First-principles data

hexagonal AgPt [#187], (11-20) slab, 4.2 Å thick | PBEsol+SOC | average DOS within approximately ±0.2 eV of the Fermi level: 0.895 states/eV per atom
NbW6 [C2/m], (110) surface, 8.8 Å film | PBE | average DOS within approximately ±0.2 eV of the Fermi level: 0.737 states/eV per atom
monoclinic TaHfTe4 [#10] | optB88-vdW | average DOS within approximately ±0.2 eV of the Fermi level: 0.500 states/eV per atom
3R-TaS2 [R3m], sheet, 3 layers | PBE+D3(BJ) | average DOS within approximately ±0.2 eV of the Fermi level: 0.735 states/eV per atom